Computed values

Crystal; Case; Method; Remark; Mo 3d5/2 XPS peak position on a Fermi-referenced binding-energy scale calibrated with one measured line [eV]; ΔEB(Mo 3d5/2) relative to the substrate line [eV]
bare Mo(110); "surface Mo atom (bonded to 10 Mo, and to F of the adsorbate; 0.1 Å above the adsorbate-free surface's top heavy atom; one of 5 alike) beside reacted SiF4 (split into F3Si (on Mo) and F (on Mo)), coverage 0.89 per nm²"; RPBE ΔSCF on r2SCAN+rVV10 geometries; "its lab check passed, but had no case like this; other products may be lower"; 227.82; -0.08